- Mg2SnGeAs4 (space group I-4): PET-MAD-S 1.6 (machine-learned potential) E_f -0.37 eV per atom